Computed values

## HoVB<sub>4</sub> (Pbam, orthorhombic), (041)-oriented surface
r2SCAN meta-GGA results
work function: 4.0 eV

## Fe2GaTc (1 1 0) surface (No. 139)
r2SCAN meta-GGA results
work function: 4.1 eV

## C49 TiSi<sub>2</sub> (Cmcm, orthorhombic), (131)-oriented surface
r2SCAN meta-GGA results
work function: 4.5 eV
lab value: TiSi2 (Fddd): work function 3.95 eV

## Ir<sub>2</sub>Pb<sub>3</sub> (R-3c, rhombohedral), (01-12)-oriented surface
r2SCAN meta-GGA results
work function: 4.1 eV

## HfFeAl (Cmcm, orthorhombic), (100)-oriented surface
r2SCAN meta-GGA results
work function: 4.3 eV

## Re<sub>2</sub>Be (I4/mcm, tetragonal), (332)-oriented surface
r2SCAN meta-GGA results
work function: 4.8 eV

## BiGaO<sub>4</sub> (Cmmm, orthorhombic), (331)-oriented surface
r2SCAN meta-GGA results
work function: 6.2 eV

## Ti<sub>5</sub>AlSb<sub>2</sub> (I4/mcm, tetragonal), (110)-oriented surface
r2SCAN meta-GGA results
work function: 4.1 eV

## Sc4CoNi2 (I4/mmm), (001) surface
r2SCAN meta-GGA results
work function: 3.4 eV

## Y<sub>3</sub>Ni<sub>2</sub>Zn<sub>9</sub> (Immm, orthorhombic), (100)-oriented surface, spin-unpolarized
r2SCAN meta-GGA results
work function: 4.1 eV

## C15 HfW<sub>2</sub>, (331)-oriented surface
r2SCAN meta-GGA results
work function: 3.8 eV

## NdRhIn<sub>2</sub> (Cmcm, orthorhombic), (010)-oriented surface
DFT (PBEsol) results
work function: 3.3 eV

## V<sub>2</sub>PtC (P6<sub>3</sub>/mmc, hexagonal), (10-10)-oriented surface
r2SCAN meta-GGA results
work function: 4.7 eV

## CaNi<sub>5</sub> (P6/mmm, hexagonal), (21-30)-oriented surface
r2SCAN meta-GGA results
work function: 3.6 eV

## BaGdPd2P2 (P63/mmc), (10-14) surface
r2SCAN meta-GGA results
work function: 3.5 eV

## TiV<sub>2</sub>C<sub>3</sub> (C2/m, monoclinic), (10-1)-oriented surface
r2SCAN meta-GGA results
work function: 4.0 eV